First-principles data

| crystal | case | theory | remark | log10 of the high-pressure-limit rate constant (cm³ molecule⁻¹ s⁻¹) at 100 °C | log10 of the high-pressure-limit rate constant (cm³ molecule⁻¹ s⁻¹) at 200 °C | log10 of the high-pressure-limit rate constant (cm³ molecule⁻¹ s⁻¹) at 300 °C | log10 of the high-pressure-limit rate constant (cm³ molecule⁻¹ s⁻¹) at 400 °C |
|---|---|---|---|---|---|---|---|
| gas-phase reaction MoO2Br2 + SiF(OSiH3)3 → MoO(OSi(OSiH3)3)Br2F | second reactant: a molecular model of a fluoride; surface modeled: silica | transition-state theory with Eckart tunneling on PW6B95-D3(BJ)//ωB97X-D3(BJ) | not checked against measurements; part of the path wasn't followed, so the barrier may be higher | -27.8 | -25.5 | -23.9 | -22.8 |
| vapor-phase abstraction reaction of GaF₃ with hydrogen atoms producing GaF₂ and HF | - | transition-state theory with Eckart tunneling on r2SCAN-D4//ωB97X-D3(BJ) | - | -10.7 | -10.6 | -10.5 | -10.4 |
| gas-phase addition Mo((CH3)3CN)2(N(CH3)2)2 + H2 → MoH((CH3)3CNH)((CH3)3CN)(N(CH3)2)2 | - | transition-state theory with Eckart tunneling on PW6B95-D3(BJ)//ωB97X-D3(BJ) | not checked against measurements; may be far slower at low pressure | -34.7 | -30.3 | -27.4 | -25.2 |
| vapor-phase abstraction reaction of SiH₂Cl₂ with oxygen atoms producing SiHCl₂ and OH | - | transition-state theory with Eckart tunneling on CCSD(T)//ωB97X-D3(BJ) | this method's rates of abstraction were about tenfold off measurements | -14.2 | -13.6 | -13.2 | -12.9 |
| gas-phase reaction Al(CH3CH(CH3)O)(CH3)2 + HOSiH2OSiH2OH → Al(OSiH2OSiH2OH)(CH3CH(CH3)O)(CH3) + CH4 | second reactant: a molecular model of a pair of neighbouring silanols; surface modeled: silica | transition-state theory with Eckart tunneling on ωB97M-V//ωB97X-D3(BJ) | not checked against measurements; a proton relay through the neighboring OH wasn't searched, and can be far lower; overstated, as the saddle lies below the reactants | -10.7 | -12.2 | -13.2 | -13.8 |
| protonolysis reaction SiH₂I₂(g) + HCOOH(g) → SiH₂IOCHO(g) + HI(g) | - | transition-state theory with Eckart tunneling on ωB97M-V//ωB97X-D3(BJ) | this method missed its lab check on rates | -24.1 | -22.1 | -20.8 | -19.8 |
| gas-phase reaction Ru(cyclo[CHCHCHCHN])(EtCp) + Si(NH2)4 → Ru(EtCp)(NH2) + Si(NH2)3(cyclo[NCHCHCHCH]) | second reactant: a molecular model of an amino group; surface modeled: silicon nitride | transition-state theory with Eckart tunneling on PBE0-D3(BJ)//ωB97X-D3(BJ) | not checked against measurements; in ωB97M-V at 300 °C it's limited by the products' separation, so only an upper bound | -34.1 | -28.5 | -25.0 | -23.2 |
| gas-phase reaction Ru(C2H5)Cp(CO)2 + Si(NH2)4 → Ru(NHSi(NH2)3)Cp(CO)2 + C2H6 | second reactant: a molecular model of an amino group; surface modeled: silicon nitride | transition-state theory with Eckart tunneling on ωB97M-V//ωB97X-D3(BJ) | not checked against measurements; another of the model's groups binds in the highest saddle, which may lie too low | -39.0 | -34.4 | -31.2 | -29.0 |